Calculations on beta-silicon nitride (P63 starting geometry) with GGA-PBE yield a ΔE relative to P63/m of 0.01 meV per atom.